Calculated properties

Crystal  System  Functional  Remark  Result
the aqueous reaction H2O + SiH4 → SiH3(OH) + H2  undissociated molecules at 1 mol/L in pure water, no explicit solvent  ωB97M-V/C-PCM//B3LYP-D4  checked against only a few measurements  free-energy change ΔG from reactants to products at 25 °C -62.5 kJ/mol
the aqueous reaction HF + SiH(OH)(AsH2)(SiH3) → SiF(OH)(AsH2)(SiH3) + H2  undissociated molecules at 1 mol/L in pure water, no explicit solvent  PBE0-D3(BJ)/SMD//B3LYP-D4  checked against only a few measurements; the continuum hydrates HF too weakly  free-energy change ΔG from reactants to products at 25 °C -103.0 kJ/mol
the aqueous reaction NH3 + Si(OH)4 → Si(OH)3(NH2) + H2O  undissociated molecules at 1 mol/L in pure water, no explicit solvent  LC-ωPBE-D3(BJ)/SMD//B3LYP-D4  checked against only a few measurements  free-energy change ΔG from reactants to products at 25 °C 41.1 kJ/mol
the aqueous reaction H2O + Ga(OH)2(SbH2)(H2O) → Ga(OH)3(H2O) + SbH3  undissociated molecules at 1 mol/L in pure water, no explicit solvent  ωB97M-V/SMD//B3LYP-D4  checked against only a few measurements  free-energy change ΔG from reactants to products at 25 °C -0.1 kJ/mol; electronic energy difference ΔEel (products minus reactants) 21.6 kJ/mol
the aqueous reaction H3PO4 + Al(OH)2(OAlF2(H2O))(H2O) → P(O)(OH)2(OAlF2(H2O)) + Al(OH)3(H2O)  undissociated molecules at 1 mol/L in pure water, no explicit solvent  ωB97M-V/C-PCM//B3LYP-D4  checked against only a few measurements  free-energy change ΔG from reactants to products at 25 °C 7.9 kJ/mol
process H2O + Ti(OH)2(OOH)(NHTi(OH)3) → Ti(OH)3(OOH) + Ti(OH)3(NH2) in the aqueous phase  non-ionized species at 1 mol·L⁻¹ in pure water, solvent not modeled explicitly  DLPNO-CCSD(T)/CBS//B3LYP-D4 plus ωB97M-V/SMD solvation  checked against only a few measurements  free-energy change ΔG from reactants to products at 25 °C -53.8 kJ/mol
the aqueous reaction HF + GeH2(OH)(SnH3) → GeH2F(OH) + SnH4  undissociated molecules at 1 mol/L in pure water, no explicit solvent  ωB97M-V/SMD//B3LYP-D4  checked against only a few measurements; the continuum hydrates HF too weakly  free-energy change ΔG from reactants to products at 25 °C -39.6 kJ/mol; electronic energy difference ΔEel (products minus reactants) -30.4 kJ/mol
reaction CH3COOH + Mo(O)2(OH)(OMo(O)2(OH)) → Mo(O)2(OH)(OC(O)(CH3)) + Mo(O)2(OH)2 in aqueous solution  non-ionized species at 1 mol·L⁻¹ in pure water, solvent not modeled explicitly  ωB97M-V/SMD//B3LYP-D4  checked against only a few measurements  free-energy change ΔG from reactants to products at 25 °C 29.5 kJ/mol; electronic energy difference ΔEel (products minus reactants) 35.2 kJ/mol
aqueous reaction H2O + H8OSi4 (SMILES O[SiH]1[SiH2][SiH2][SiH2]1) → SiH(OH)2(SiH2SiH2SiH3)  non-ionized species at 1 mol·L⁻¹ in pure water, solvent not modeled explicitly  r2SCAN-D4/SMD//B3LYP-D4  checked against only a few measurements  free-energy change ΔG from reactants to products at 25 °C -122.5 kJ/mol
reaction CH3C(O)OOH + GeH3(GeH3) → CH3COOH + GeH2(OH)(GeH3) in aqueous solution  non-ionized species at 1 mol·L⁻¹ in pure water, solvent not modeled explicitly  ωB97M-V/C-PCM//B3LYP-D4  checked against only a few measurements  free-energy change ΔG from reactants to products at 25 °C -346.5 kJ/mol
reaction HOCl + Si(OH)(SiH3)3 → HCl + Si(OH)(SiH3)2(OSiH3) in aqueous solution  non-ionized species at 1 mol·L⁻¹ in pure water, solvent not modeled explicitly  PBE0-D3(BJ)/SMD//B3LYP-D4  checked against only a few measurements  free-energy change ΔG from reactants to products at 25 °C -405.8 kJ/mol
the aqueous reaction HF + InCl2(NH2)(H2O) → NH3 + InFCl2(H2O)  undissociated molecules at 1 mol/L in pure water, no explicit solvent  ωB97M-V/SMD//B3LYP-D4  checked against only a few measurements; the continuum hydrates HF too weakly  free-energy change ΔG from reactants to products at 25 °C 7.2 kJ/mol; electronic energy difference ΔEel (products minus reactants) 11.0 kJ/mol
solution-phase reaction H2SO4 + Si(OH)3(OB(OH)2) = S(O)2(OH)(OB(OH)2) + Si(OH)4 (forward direction, solvent: water)  non-ionized species at 1 mol·L⁻¹ in pure water, solvent not modeled explicitly  r2SCAN-D4/SMD//B3LYP-D4  checked against only a few measurements  free-energy change ΔG from reactants to products at 25 °C 13.2 kJ/mol
the aqueous reaction CH3COOH + Si(OH)(OSiH3)3 → Si(OSiH3)3(OC(O)(CH3)) + H2O  undissociated molecules at 1 mol/L in pure water, no explicit solvent  r2SCAN-D4/SMD//B3LYP-D4  checked against only a few measurements  free-energy change ΔG from reactants to products at 25 °C 23.1 kJ/mol
reaction CH3C(O)OOH + SiH(SiH3)2(OSiH3) → CH3COOH + SiH(SiH3)(OSiH3)2 in aqueous solution  non-ionized species at 1 mol·L⁻¹ in pure water, solvent not modeled explicitly  ωB97M-V/C-PCM//B3LYP-D4  checked against only a few measurements  free-energy change ΔG from reactants to products at 25 °C -531.7 kJ/mol
the aqueous reaction H2O2 + H14Si9 (SMILES [SiH2]1[SiH]2[SiH2][SiH]3[SiH2][SiH]1[SiH2][SiH]3[SiH2]2) → H2O + H14OSi9 (SMILES O[Si]12[SiH2][SiH]3[SiH2][SiH]([SiH2][SiH]1[SiH2]3)[SiH2]2)  undissociated molecules at 1 mol/L in pure water, no explicit solvent  ωB97M-V/C-PCM//B3LYP-D4  checked against only a few measurements  free-energy change ΔG from reactants to products at 25 °C -392.0 kJ/mol